First-principles data

O vacancy with added N near the amorphous HfO2/amorphous InGa3Zn2O8 interface, 0.7 Å into the amorphous InGa3Zn2O8 from interface 1 / HISS (remark: one site in one model; shallow levels aren't counted; includes a wider rearrangement of the stack) / equilibrium trap charge state with EF at Ev of a-InGa3Zn2O8 4 e / equilibrium charge state at EF = EC in a-InGa3Zn2O8 -1 e
interstitial O near the interface of amorphous Al2O3 on amorphous InGa3Zn2O8, 1.2 Å into the amorphous Al2O3 from interface 2, bonded to 1 Ga + 1 O + 1 Zn at charge +2, bonded to 2 Al + 1 Zn at charge -2 / r²SCAN (remark: one site in one model; shallow levels aren't counted; includes a wider rearrangement of the stack) / equilibrium trap charge state with EF at Ev of a-InGa3Zn2O8 0.00 e / equilibrium charge state at EF = EC in a-InGa3Zn2O8 -2 e